7 atomic layers of Ta-terminated rocksalt TaN(111) between CsCl-type RuSi(110) leads, written from the bottom layer up, lattice-matched with 8:11:8 surface cells, strains up to 3.6%, close-packed rows misoriented by 8° at the lower interface and 8° at the upper | DFT (r2SCAN) (remark: an idealized interface) | areal net Bader charge density of the lower RuSi slab: -4.9 e/nm² | net charge per unit area of the TaN from Bader analysis: 9.8 e/nm² | Bader net charge per unit area, upper RuSi: -4.9 e/nm²